Calculated properties

| Crystal | System | Theory | Remark | ¹⁷O quadrupole coupling constant (C_Q) [MHz] |
|---|---|---|---|---|
| low-density amorphous InGaZnO4 (5.53 g/cm³) | O atom (bonded to 1 In and 3 Zn at 1.93 to 2.22 Å), quenched, defect-free, sample ID 7 | LAK on r²SCAN geometries | such values missed their lab check; a learned potential made the glass | 1.52 |